Computed values

Calculations on a two-dimensional crystal of Sb₃ScSe₄Te₂ (uniaxially strained in-plane by +3%, normal to a shortest lattice vector, remaining dimensions unchanged) with DFT-PBEsol yield a hole effective mass (harmonic mean over directions) of 0.502 m₀, an energy difference ΔE with respect to the unstrained lattice of 4.815 meV/atom and a uniaxial stress (tension positive) of 1.814 N/m.
Calculations on the lead zirconium titanium oxide Pb₃ZrTi₂O₉ in P4/mmm, #123 (under 3 GPa) with rSCAN yield a hole effective mass (harmonic mean over directions) of 0.455 m₀.
With r²SCAN+D3(BJ)+SOC, we obtain for C₅H₇F₂N₅ in Pnma, #62 a hole effective mass (harmonic mean over directions) of 2.769 m₀.
With DFT-PBEsol, we obtain for the magnesium indium gallium telluride MgInGaTe₄ in I-4, #82 a hole effective mass (harmonic mean over directions) of 0.239 m₀.
With rVV10, we obtain for C₆H₆N₂O₄S in Cc, #9 (remark: doubtful) a hole effective mass (harmonic mean over directions) of 3.087 m₀.
Calculations on C₃H₁₂AlN in R3m, #160 (with the lattice vectors of C₃H₁₂GaN) with MVS (remark: doubtful) yield a hole effective mass (harmonic mean over directions) of 3.399 m₀.
Calculations on N₂NbO₄Sr₂Ta in P4cc, #103 with DFT-r2SCAN (remark: doubtful) yield a hole effective mass (harmonic mean over directions) of 0.532 m₀.
Calculations on the strontium lead tin oxide SrPbSn₂O₆ in I-42m, #121 (+3% (100) biaxial strain) with MN15-L yield a hole effective mass (harmonic mean over directions) of 1.144 m₀ and a median photon energy hν for optical transitions of 7.865 eV.